First-principles data

Calculations on Bi2Ru3Ti2 (R3m, no. 160) with r²SCAN yield a density of 10.86 g/cm³, a mean distance to the nearest neighbour of 2.696 Å, a lattice constant a of 4.470 Å, a lattice constant c of 21.66 Å and a mean distance from Bi to its 11 nearest neighbours of 2.922 Å.